Relaxed structures from a DFT study of the step CH3* + H* → CH4(g) (at two bonded surface atoms (Ge-CH3 and Ge-H)) on otherwise H-covered Si(110)

They can include metastable forms, forms that only their symmetry keeps from distorting, and reference structures, such as a clean host or a free molecule. Many lattices were held, and may come from another functional. Learned potentials proposed many of the starting structures, and made any amorphous part.

A slab (1 C, 2 Ge, 26 H and 58 Si atoms), relaxed in r2SCAN+rVV10 with the first 24 atoms held:
87
Lattice="11.5311 0 0 0 10.8716 0 0 0 21" pbc="T T F"
H 0 0.499 4.75
H 3.844 0.499 4.75
H 7.687 0.499 4.75
H 1.922 3.578 4.75
H 5.766 3.578 4.75
H 9.609 3.578 4.75
H 0 5.934 4.75
H 3.844 5.934 4.75
H 7.687 5.934 4.75
H 1.922 9.014 4.75
H 5.766 9.014 4.75
H 9.609 9.014 4.75
Si 0 1.359 5.967
Si 3.844 1.359 5.967
Si 7.687 1.359 5.967
Si 1.922 2.718 5.967
Si 5.766 2.718 5.967
Si 9.609 2.718 5.967
Si 0 6.795 5.967
Si 3.844 6.795 5.967
Si 7.687 6.795 5.967
Si 1.922 8.154 5.967
Si 5.766 8.154 5.967
Si 9.609 8.154 5.967
Si 0.001 0 7.877
Si 3.845 0.002 7.88
Si 7.685 0.001 7.88
Si 1.924 4.076 7.879
Si 5.765 4.074 7.886
Si 9.607 4.077 7.877
Si -0.001 5.429 7.874
Si 3.845 5.433 7.878
Si 7.686 5.433 7.877
Si 1.922 9.515 7.877
Si 5.765 9.514 7.879
Si 9.609 9.517 7.876
Si 0 1.367 9.79
Si 3.846 1.36 9.8
Si 7.684 1.362 9.798
Si 1.924 2.719 9.799
Si 5.765 2.724 9.818
Si 9.607 2.719 9.796
Si 3.843 6.792 9.796
Si 7.69 6.795 9.792
Si 11.528 6.789 9.787
Si 1.917 8.145 9.786
Si 5.766 8.148 9.792
Si 9.612 8.151 9.786
Si 0.002 0.01 11.705
Si 1.92 4.08 11.718
Si 5.769 4.089 11.743
Si 9.607 4.077 11.715
Si 3.843 5.439 11.72
Si 7.69 5.444 11.715
Si 11.528 5.437 11.71
Si 1.912 9.51 11.695
Si 5.768 9.501 11.712
Si 9.618 9.517 11.696
Si 3.84 10.846 11.696
Si 7.69 10.861 11.705
Ge 3.823 1.336 13.646
Si 7.718 1.331 13.621
Si 11.526 1.369 13.622
Si 1.895 2.723 13.631
Si 9.609 2.702 13.619
Si 3.827 6.823 13.619
Si 7.706 6.824 13.616
Si 11.529 6.81 13.615
Si 5.766 8.143 13.63
Si 1.91 8.162 13.611
Si 9.621 8.167 13.61
Ge 5.8 2.726 13.715
H 7.744 0.458 14.836
H 11.528 0.493 14.833
H 1.894 3.596 14.845
H 9.599 3.57 14.837
H 11.526 5.943 14.833
H 3.785 5.961 14.839
H 7.753 5.962 14.834
H 1.904 9.038 14.822
H 5.767 9.023 14.838
H 9.624 9.04 14.823
H 3.794 0.433 14.896
H 5.786 4.808 15.241
C 5.791 3.735 15.42
H 4.901 3.465 15.99
H 6.681 3.476 15.996

A slab (1 C, 2 Ge, 26 H and 58 Si atoms), relaxed in rev-vdW-DF2 with the first 24 atoms held:
87
Lattice="11.5311 0 0 0 10.8716 0 0 0 21" pbc="T T F"
H 0 0.499 4.75
H 3.844 0.499 4.75
H 7.687 0.499 4.75
H 1.922 3.578 4.75
H 5.766 3.578 4.75
H 9.609 3.578 4.75
H 0 5.934 4.75
H 3.844 5.934 4.75
H 7.687 5.934 4.75
H 1.922 9.014 4.75
H 5.766 9.014 4.75
H 9.609 9.014 4.75
Si 0 1.359 5.967
Si 3.844 1.359 5.967
Si 7.687 1.359 5.967
Si 1.922 2.718 5.967
Si 5.766 2.718 5.967
Si 9.609 2.718 5.967
Si 0 6.795 5.967
Si 3.844 6.795 5.967
Si 7.687 6.795 5.967
Si 1.922 8.154 5.967
Si 5.766 8.154 5.967
Si 9.609 8.154 5.967
Si 0.001 0.003 7.89
Si 3.845 0.005 7.892
Si 7.685 0.004 7.892
Si 1.924 4.073 7.892
Si 5.765 4.071 7.9
Si 9.607 4.073 7.89
Si -0.001 5.431 7.886
Si 3.845 5.436 7.891
Si 7.686 5.435 7.89
Si 1.923 9.512 7.89
Si 5.765 9.511 7.891
Si 9.609 9.514 7.888
Si 0 1.366 9.814
Si 3.846 1.358 9.824
Si 7.684 1.361 9.822
Si 1.924 2.722 9.823
Si 5.765 2.727 9.844
Si 9.606 2.722 9.82
Si 3.843 6.789 9.82
Si 7.69 6.792 9.815
Si 11.528 6.786 9.81
Si 1.916 8.145 9.809
Si 5.767 8.149 9.815
Si 9.613 8.153 9.81
Si 0.001 0.015 11.74
Si 11.528 5.441 11.746
Si 1.909 9.505 11.729
Si 5.767 9.497 11.745
Si 9.618 9.514 11.73
Si 3.838 10.846 11.729
Si 7.689 10.863 11.737
Si 1.92 4.077 11.753
Si 5.768 4.086 11.782
Si 9.606 4.075 11.751
Si 3.842 5.444 11.757
Si 7.69 5.448 11.751
Ge 3.816 1.325 13.702
Si 7.719 1.322 13.673
Si 11.523 1.364 13.674
Si 1.891 2.728 13.684
Si 9.607 2.706 13.671
Si 3.826 6.821 13.671
Si 7.708 6.823 13.667
Si 11.528 6.805 13.668
Si 5.766 8.149 13.681
Si 1.908 8.167 13.663
Si 9.622 8.173 13.661
Ge 5.798 2.726 13.774
H 7.75 0.43 14.889
H 11.525 0.47 14.887
H 1.889 3.62 14.9
H 9.597 3.592 14.892
H 3.783 5.943 14.895
H 7.758 5.946 14.889
H 11.525 5.92 14.888
H 5.768 9.048 14.891
H 1.902 9.062 14.876
H 9.626 9.065 14.876
H 3.784 0.401 14.956
H 5.787 4.822 15.308
C 5.797 3.741 15.489
H 4.902 3.464 16.066
H 6.699 3.48 16.063

A slab (1 C, 2 Ge, 26 H and 58 Si atoms), relaxed in PBEsol with the first 24 atoms held:
87
Lattice="11.5311 0 0 0 10.8716 0 0 0 21" pbc="T T F"
H 0 0.499 4.75
H 3.844 0.499 4.75
H 7.687 0.499 4.75
H 1.922 3.578 4.75
H 5.766 3.578 4.75
H 9.609 3.578 4.75
H 0 5.934 4.75
H 3.844 5.934 4.75
H 7.687 5.934 4.75
H 1.922 9.014 4.75
H 5.766 9.014 4.75
H 9.609 9.014 4.75
Si 0 1.359 5.967
Si 3.844 1.359 5.967
Si 7.687 1.359 5.967
Si 1.922 2.718 5.967
Si 5.766 2.718 5.967
Si 9.609 2.718 5.967
Si 0 6.795 5.967
Si 3.844 6.795 5.967
Si 7.687 6.795 5.967
Si 1.922 8.154 5.967
Si 5.766 8.154 5.967
Si 9.609 8.154 5.967
Si 0.001 0 7.877
Si 3.845 0.002 7.88
Si 7.685 0.002 7.88
Si 1.924 4.076 7.879
Si 5.765 4.074 7.888
Si 9.607 4.076 7.877
Si -0.001 5.429 7.874
Si 3.845 5.434 7.878
Si 7.686 5.433 7.878
Si 1.923 9.514 7.877
Si 5.765 9.514 7.879
Si 9.609 9.516 7.876
Si 0 1.367 9.79
Si 3.847 1.361 9.8
Si 7.684 1.363 9.798
Si 1.924 2.719 9.799
Si 5.765 2.725 9.82
Si 9.607 2.719 9.796
Si 3.843 6.792 9.796
Si 7.69 6.795 9.792
Si 11.528 6.788 9.787
Si 1.917 8.144 9.786
Si 5.766 8.148 9.791
Si 9.612 8.15 9.787
Si 0.002 0.009 11.705
Si 1.92 4.08 11.718
Si 5.768 4.086 11.749
Si 9.607 4.077 11.716
Si 3.843 5.439 11.721
Si 7.689 5.443 11.716
Si 11.528 5.437 11.711
Si 1.911 9.508 11.695
Si 5.767 9.503 11.71
Si 9.618 9.516 11.697
Si 3.839 10.847 11.696
Si 7.69 10.862 11.704
Ge 3.82 1.333 13.649
Si 7.716 1.331 13.622
Si 11.525 1.367 13.621
Si 1.894 2.721 13.63
Si 9.608 2.701 13.619
Si 3.829 6.823 13.618
Si 7.704 6.825 13.616
Si 11.529 6.81 13.616
Si 5.766 8.146 13.627
Si 1.91 8.162 13.612
Si 9.621 8.167 13.612
Ge 5.796 2.726 13.726
H 7.749 0.446 14.844
H 11.526 0.482 14.843
H 9.601 3.578 14.848
H 11.527 5.933 14.844
H 7.743 5.955 14.847
H 1.906 9.047 14.833
H 5.767 9.035 14.846
H 9.624 9.05 14.835
H 3.785 0.421 14.902
H 1.89 3.603 14.855
H 3.795 5.953 14.85
H 5.786 4.818 15.237
C 5.795 3.735 15.425
H 4.899 3.463 16.004
H 6.696 3.477 16.002
